r2SCAN meta-GGA predicts that H₃GaNF₃ in Aem2, orthorhombic ((010)-plane biaxial strain: +0.75%) has a maximum first-shell F–neighbour separation r_max of 1.983 Å and a strain perpendicular to the (010) plane of -0.530 %.